1. near-interface V_O–F defect in the m-HfO2(001)/a-SiO2 stack, z = 0.8 Å into m-HfO2, with z = 0 at interface 2: HISS (remark: one site in one model; shallow levels aren't counted; includes a wider rearrangement of the stack) preferred charge state with E_F at the top of the valence band of monoclinic HfO2 1 e, stable q for E_F = CBM of monoclinic HfO2 -1 e